formula & space group & system & method & remark & result \\
\hline
MgZnSi2O6 & R3 & Li substituting for Mg, 1 in 4 & DFT-PBEsol & - & net μ_spin per cell 0.985 μB; largest local spin magnetic moment μ_spin 0.048 μB \\
TaAlO4 & P2/c, no. 13 & neutral missing Ta atom, calculated in a cell of 24 atoms & DFT-PBEsol & - & net μ_spin per cell 5 μB; largest local spin magnetic moment μ_spin 0.731 μB \\
InGa3TeSe3 & P3m1 & neutral Te-on-In antisite, under -0.75% of biaxial strain in the (0001) plane (on the ordered crystal's own axes), 32-atom cell & PBE+D3(BJ) & doubtful & net μ_spin per cell 0.114 μB; largest local spin magnetic moment μ_spin 0.029 μB \\
ordered Mg0.25Zn0.75O & P-4m2, no. 115 & O-site P (next to 4 Zn), 1 out of 16 & B3LYP & doubtful & net μ_spin per cell 1 μB \\
ordered Ge0.5Si2.5N4 & R-3m, no. 166 & neutral missing Si atom (4-fold site), calculated in a cell of 28 atoms & DFT-r2SCAN & - & net μ_spin per cell 2 μB; largest local spin magnetic moment μ_spin 0.511 μB \\
ReNCl4 & I4 & C substituting for N, 1 in 4 & r2SCAN+rVV10 & - & net μ_spin per cell 1 μB; largest local spin magnetic moment μ_spin 0.223 μB \\
In8O11N & P1, no. 1 & two solute atoms near each other & DFT-r2SCAN & - & net μ_spin per cell 2 μB; largest local spin magnetic moment μ_spin 0.744 μB \\
sulfohalite (Na6S2O8FCl) & - & neutral native Na interstitial, calculated in a cell of 36 atoms & PBE+D3 & doubtful & net μ_spin per cell 0.219 μB; largest local spin magnetic moment μ_spin 0.027 μB \\
YSc3AlN5 & R3m & C substituting for N (site 1 of 5), 1 in 15 & DFT (LDA) & doubtful: the moment doesn't fit the electron count, so bands are partly filled on this k-mesh & net μ_spin per cell 0.686 μB; largest local spin magnetic moment μ_spin 0.256 μB \\
wurtzite GaN & P63mc & neutral N interstitial, 36-atom cell & DFT (LDA) & - & net μ_spin per cell 1 μB; largest local spin magnetic moment μ_spin 0.358 μB \\
Pb3Sn2Se4Te & I4mm, no. 107 & neutral Te-on-Pb antisite defect (next to 2 Se and 4 Te), calculated in a cell of 30 atoms & DFT (LDA) & doubtful: the moment doesn't fit the electron count, so bands are partly filled on this k-mesh & net μ_spin per cell 0.840 μB; largest local spin magnetic moment μ_spin 0.237 μB \\
ordered W0.5Mo0.5S2 & P-3m1, no. 164 & Mo-site Bi, 1 out of 8 & DFT (LDA) & doubtful & net μ_spin per cell 0.923 μB \\
GaInO3 & Cm, no. 8 & neutral missing In atom (6-fold site), calculated in a cell of 30 atoms & DFT-PBEsol & - & net μ_spin per cell 3 μB; largest local spin magnetic moment μ_spin 0.503 μB \\
CuAu-ordered Ga0.5Al0.5N & P-4m2, no. 115 & N-site Si, x_Si = 12.5% & DFT-PBE & doubtful & net μ_spin per cell 0.118 μB; largest local spin magnetic moment μ_spin 0.025 μB \\
InY3N4 & R-3m, no. 166 & Y-site Cd (site 1 of 2), 1 out of 12 & DFT (LDA) & doubtful & net μ_spin per cell 0.001 μB; largest local spin magnetic moment μ_spin 0.000 μB \\
CdPbSSe & R3m, no. 160 & neutral missing Pb atom, calculated in a cell of 28 atoms & rVV10 & doubtful & net μ_spin per cell 0.162 μB; largest local spin magnetic moment μ_spin 0.017 μB \\
CaCl2 & Fm-3m, no. 225 & Cl-site Te, 1 out of 32 & DFT-PBEsol & - & net μ_spin per cell 0.996 μB; largest local spin magnetic moment μ_spin 0.362 μB \\
ordered Sn0.25Si0.75 & P3m1, no. 156 & Sn-site P, 1 out of 9 & PBE0 & doubtful & net μ_spin per cell 1 μB \\
A-type La2O3 & - & O-site P (4-fold site), x_P = 16.7% & DFT-PBE & doubtful: the moment doesn't fit the electron count, so bands are partly filled on this k-mesh & net μ_spin per cell 0.750 μB; largest local spin magnetic moment μ_spin 0.471 μB \\
Sr2BN2Br & R-3m, no. 166 & neutral missing Sr atom, calculated in a cell of 24 atoms & DFT-PBE & - & net μ_spin per cell 2 μB; largest local spin magnetic moment μ_spin 0.527 μB \\
Al5GaN6 & Cm, no. 8 & neutral missing N atom (site 4 of 6), calculated in a cell of 24 atoms & SCAN & doubtful & net μ_spin per cell 0.125 μB; largest local spin magnetic moment μ_spin 0.036 μB \\
TaKO3 & Pm-3m, no. 221 & Ta-site Ti, 1 out of 8 & DFT-PBE & doubtful & net μ_spin per cell 0.320 μB; largest local spin magnetic moment μ_spin 0.025 μB \\
GaInSSe & R3m, no. 160 & In-site Pb, 1 out of 7 & PBEsol+D3(BJ) & doubtful & net μ_spin per cell 0.474 μB; largest local spin magnetic moment μ_spin 0.065 μB \\
Ga6P5As & Cm, no. 8 & neutral missing Ga atom (site 3 of 6), calculated in a cell of 36 atoms & HSE03 & doubtful & net μ_spin per cell 1 μB \\